crystal & system & theory & remark & result \\
\hline
the aqueous cleavage of the Si-O bond of Si(CH3)(OH)2-OSiH3 (a cluster model of a low-k organosilicate) by water & no further explicit waters, etchant at 1 mol/L, associative path & ωB97M-V/C-PCM//B3LYP-D4 & this method missed its lab check; the change with temperature is unreliable & base-10 logarithm of the per-bond Eyring rate (s⁻¹) in neat water at 80 °C -10.5; base-10 logarithm of the per-bond Eyring rate (s⁻¹) in neat water at 160 °C -7.1 \\
aqueous Ga–P oxidation reaction between H$_2$O$_2$ and the GaCl$_2$(H$_2$O)–PH$_2$ molecular cluster model of GaP & with 3 extra water molecules treated explicitly, 1 mol L⁻¹ etchant, oxidation via a multistep mechanism & r²SCAN-D4/SMD//B3LYP-D4 & this method missed its lab check; the change with temperature is unreliable; B3LYP-D4 and ωB97M-V disagree, so the saddle may be misplaced; the metal has fewer neighbors than in many solids, so may react far more easily than its film; the metal may hold too few waters; ωB97M-V's barriers on metals are below measured ones & log10 of the Eyring rate constant per bond (s⁻¹) at 80 °C and 1 M etchant 5.0 \\
the aqueous cleavage of the Si-C bond of SiF3-CF3 (a cluster model of a low-k film, as made or after a plasma) by F⁻ & 3 further explicit waters, etchant at 1 mol/L, associative path & ωB97M-V/C-PCM//B3LYP-D4 & this method missed its lab check; the change with temperature is unreliable & log10 of the Eyring rate constant per bond (s⁻¹) at 80 °C and 1 M etchant -4.0 \\
aqueous Si-O scission with F⁻ as the etching species (Si(OH)$_3$-OSi(OH)$_2$F cluster for SiO$_2$) & explicit solvation by 3 further H2O, 1 mol dm⁻³ etchant, by an associative mechanism & ωB97M-V/C-PCM//B3LYP-D4 & this method missed its lab check; the change with temperature is unreliable & log10 of the Eyring rate constant per bond (s⁻¹) at 80 °C and 1 M etchant 6.0 \\